Calculated properties

r2SCAN meta-GGA run on monoclinic Sc₃HfZr (C2/m, monoclinic) finished: unscreened plasma energy of free electrons = 2.52 eV, least unscreened plasma energy over polarisations = 2.10 eV, lowest plasmon = 14.47 eV, plasmonic quality −ε1/ε2 at 633 nm = 0.04, sunlight absorbed by an opaque piece = 43 %, daylight through a 10 nm film = 23 %
r2SCAN meta-GGA run on cubic Ti₄As₃ (I-43d, cubic) finished: unscreened plasma energy of free electrons = 2.58 eV, lowest plasmon = 19.95 eV, plasmonic quality −ε1/ε2 at 633 nm = 0.21, sunlight absorbed by an opaque piece = 45 %, daylight through a 10 nm film = 36 %, mean interband ε2 from 800 to 2500 nm = 41